Simulation summary

compound	space group	case	method	remark	surface energy γ [J/m^2]	lab value
calcium diantimonide (CaSb<sub>2</sub>)	P2<sub>1</sub>/m	(010) slab, slab thickness = 10.7 Å	PBE	-	0.55	-
Pd<sub>2</sub>Ga	Pnma	(001) slab, slab thickness = 3.9 Å	PBEsol	-	1.73	-
zirconium(IV) oxide (ZrO<sub>2</sub>)	Pnma	(010) slab, slab thickness = 5.1 Å	AM05	doubtful: it includes the strain energy of another functional's geometry	1.60	ZrO2 (amorphous): mean surface energy = 0.7 J/m² (surface enthalpy, derived from calorimetric data)
aluminium orthovanadate (AlVO<sub>4</sub>)	I-4m2	(100) slab, slab thickness = 5.5 Å	PBEsol	-	0.80	-
LaCu<sub>2</sub>Sn<sub>2</sub>	P4/nmm	(100) slab, slab thickness = 6.7 Å	PET-OMat-S (machine-learned potential)	-	0.91	-
bcc Fe	Im-3m	(001) surface, 7.1 Å film	MEAM (force field)	-	2.51	Fe (δ, Im-3m): mean surface energy = 2.22 J/m² (high temperature, near melting point)
ordered Hf<sub>0.5</sub>Ti<sub>0.5</sub>Si<sub>2</sub>	F222	(110) slab, slab thickness = 4.3 Å	PBEsol	doubtful: it includes the strain energy of another functional's geometry	2.19	-
body-centered cubic columbium	-	(001) slab, slab thickness = 9.8 Å	PET-OMAD-S (machine-learned potential)	-	2.42	Nb (Im-3m): mean surface energy = 2.1 J/m² (high temperature, near melting point)